Simulation summary

Cu6GeSi (space group #25) / optB88-vdW / mean density of states in a window of roughly ±0.2 eV centred on EF 0.266 states/eV per atom